1. amorphous oxide of In and Ga in the atomic ratio 2:1, In atom (bonded to 5 O; 2.98 Å from the defect) at interstitial H (charge -1; as H on metal; nearest metals In at 1.8 Å, In at 2.0 Å, In at 3.0 Å, In at 3.4 Å and Ga at 3.5 Å): DFT-r2SCAN (remark: not checked against measurements; a learned potential made the glass; usually not the lowest form at this charge; includes a lasting rearrangement of the glass; without the cell's charged background, about 0.2 eV higher per unit of positive charge; with the core hole its sign may differ) In 1s BE shift (initial state only) vs. mean In BE of the defect-free film -0.20 eV, In 1s binding energy shift in the initial-state approximation, relative to the same atom without the defect -0.10 eV
2. amorphous oxide with a metal composition of In:Ga:Zn = 10:1:1, In atom (bonded to 6 O; 3.70 Å from the defect) at interstitial H (charge -1; as a hydroxyl; nearest metals Zn at 2.5 Å, In at 2.6 Å, In at 2.8 Å, In at 2.9 Å and In at 3.3 Å): DFT-r2SCAN (remark: not checked against measurements; a learned potential made the glass; it may ionize in a larger cell; metals trap two of the electrons, and in HSE06 such forms are almost never as stable as charge +1; without the cell's charged background, about 0.2 eV higher per unit of positive charge; with the core hole its sign may differ) In 1s BE shift (initial state only) vs. mean In BE of the defect-free film 0.20 eV, In 1s binding energy shift in the initial-state approximation, relative to the same atom without the defect 0.28 eV